DFT results

Compound & Space group & Case & Theory & Result \\
\hline
ordered PbS0.8Se0.2 & C2/m & -1.5% (001) biaxial strain & DFT (PBE) & energy relative to the unstrained cell 4.195 meV/atom; mean in-plane stress, positive in tension -1.576 GPa \\
Mo2Nb3HfC3 & P3m1 & - & DFT (r2SCAN) & formation energy -0.50 eV/atom \\
Ta2Mg4S9 & P-3c1 & - & MACE-MPA-0 (machine-learned potential) & bulk modulus 66 GPa \\
Nb2Hf3C5 & R-3m & - & PET-OMAD-S (machine-learned potential) & volume 11.7 Å³/atom \\